| formula | symmetry | system | method | result | expt. |
|---|---|---|---|---|---|
| NaMnF3 | Pnma | - | r2SCAN+U | lowest optical phonon frequency 11 cm-1 | - |
| V2ZrO7 | Pa-3, #205 | - | r2SCAN | calculated energy gap 2.98 eV | optical gap 2.05 eV (ceramic, 298 K, UV-vis absorption) |
| TiScN2 | C2/m, #12 | - | r2SCAN | bulk modulus B0 250 GPa | - |
| ordered Ge0.25Si0.75C (100) | I-42m, #121 | - | r2SCAN | ionization potential 5.60 eV | - |
| WTi2O6 | Cm, #8 | gap: HSE06, wavelength: 248, period: 100, width: 30, height: 150 | r2SCAN+U with the gap of HSE06, with independent particles | 248 nm refractive index (RI) of the film 2.27; k (film, λ = 248 nm) 1.50 | - |
| Nb2SiS | P-6m2, #187 | spin-orbit: if heavy | r2SCAN | line resistivity at 8 nm linewidth and 300 K (square cross-section, r2SCAN with any spin-orbit coupling correction) 27.9 μΩ·cm | - |
| Ti2N2F | I4/mmm, #139 | - | PBEsol | formation energy from the elements -2.20 eV per atom | - |
| CaCoGe | P4/nmm | double counting: fixed, bands: r2scan, kelvin: 600, wavelength: 5000 | r2SCAN+DMFT at 600 K with a fixed double counting, paramagnetic, from the conductivity under 0.5 eV | DMFT plasma energy from the partial conductivity sum rule with a cutoff of 0.5 eV 3.35 eV | - |